[RPBE//r²SCAN+rVV10] H-covered Ge(111), neutral Al atom on Ge's site, 1.25 nm² cell (remark: r2SCAN+rVV10 missed its lab check): segregation energy from the eighth atomic layer to the top atomic layer (negative if favourable) = 0.12 eV, segregation energy from the eighth atomic layer to the second atomic layer (negative if favourable) = 0.07 eV, segregation energy from the eighth atomic layer to the third atomic layer (negative if favourable) = 0.01 eV, segregation energy from the eighth atomic layer to the fourth atomic layer (negative if favourable) = 0.02 eV, segregation energy from the eighth atomic layer to the top atomic layer, with that site's H gone to the gas as ½ H2 (negative if favourable) = 0.51 eV